DFT results

| Crystal | Symmetry | System | Theory | Remark | Magnetic moment [μB/atom] | measured |
|---|---|---|---|---|---|---|
| orthorhombic intermetallic FeCoNi2 | Pmm2 | - | DFT (PBE) | - | 1.4 | - |
| tetragonal iron (Fe) | I4/mmm | +2.4% biaxial strain in the (001) plane | r2SCAN meta-GGA | - | 0.0 | Fe (bct, I4/mmm): saturation moment per atom 2.2 μB (40 K, 0.8 nm film on MgO(001), Au capped, polarised neutron reflection) |
| Rb2KVF6 | Fm-3m | -3.6% uniaxial strain along [111], other dimensions held | DFT (PBE) | - | 0.2 | - |
| tetragonal intermetallic VMnZn6 | P4/mmm | -1.6% biaxial strain in the (001) plane | DFT-LDA | - | 0.2 | - |
| trigonal Cs2LiCrF6 (cesium lithium chromium fluoride) | P-3m1 | - | PBE+U | - | 0.3 | - |
| rhombohedral RuCo3Si4 (ruthenium cobalt silicide) | R3 | +4.5% biaxial strain in the (10-10) plane, other dimensions held | DFT (PBE) | - | 0.1 | - |
| cubic TmNiSb (thulium nickel antimonide) | F-43m | - | WC | doubtful: the run may have ended in a false, metastable or unconverged electronic or spin state | 0.6 | - |
| CuSe2O5 | C2/c | -0.75% biaxial strain in the (010) plane | LDA+U | not the ground state | 0.0 | - |
| orthorhombic MnCoNi2B2 (manganese cobalt nickel boride) | Fmm2 | - | DFT (PBEsol) | - | 0.4 | - |
| CdMn2Te3 | P3m1 | +2% uniaxial strain along [0001] | r2SCAN meta-GGA | - | 0.0 | - |
| Li4CuCoO4 | P2/m | +1% biaxial strain in the (001) plane | RPBE | - | 0.1 | - |
| tetragonal FeTaF6 (iron tantalum fluoride) | P4_2/mcm | - | r2SCAN meta-GGA | - | 0.4 | - |